Calculated properties

At the HISS level, substitutional Rh on the Hf site (Rh(Hf)) in m-HfO2 (total spin moment of 0 μB in the -1 charge state and 1 μB in the -2 charge state) (remark: the carrier changes its orbital on the way; such barriers missed their lab check, and real ones can be far lower) shows a Marcus capture barrier (electron capture at charge -1) of 0.03 eV.